| Compound | Space group | Theory | Absorption cross section per unit volume of a small sphere in water from 400 to 700 nm [μm²/μm³] | Absorption cross section per unit volume of a small sphere in water from 700 to 1350 nm [μm²/μm³] |
|---|---|---|---|---|
| tetragonal Cr2AlB2 | P4/mbm, No. 127 | r2SCAN | 13 | 3.6 |